Computed values

Q: What does LAK on r2SCAN geometries give for an O atom (bonded to 2 In and 1 Zn at 1.91 to 2.18 Å) in low-density non-crystalline InGaZnO₄ (mass density 4.75 g/cm³) (pristine structure from quench run 3) (remark: such values missed their lab check; a learned potential made the glass; the sign means little, as η is near 1)?
A: The ¹⁷O quadrupolar coupling constant C_Q is -2.98 MHz.